We ran PW91 on the (111) L12 Au3Cu surface (film thickness 4.6 Å) and found that its average DOS within approximately ±0.2 eV of the Fermi level is 0.314 states/eV per atom.
We ran HSE06@PBE on the (001) rock-salt PbSe surface (Fm-3m) (film thickness 12.2 Å) and found that its electron affinity is 3.39 eV. Experimentally, PbSe (Fm-3m) has an electron affinity of 4.2 eV.
When the (11-20) CdHgBe2S4 surface (P3m1) (film thickness 9.3 Å) is calculated with PBE0@PBE, the ionization potential (IP) is 6.62 eV.
When the (110) SiSe2 surface (I-42d) (film thickness 6.3 Å) is calculated with WC (remark: doubtful: it includes the strain energy of another functional's geometry), the surface energy per unit area is 0.57 J/m^2.